Calculations on Si substituting for P in CaAg4P2 [Cmmm] (8.33% Si) with DFT-r2SCAN yield a lattice constant a of 4.146 angstrom, a cell parameter along the b axis of 15.11 angstrom, a c-axis length of 4.108 angstrom, a mean distance between the dopant and the closest atom of 2.223 angstrom and an atomic volume change ΔΩ/Ω_0 of -0.012 %.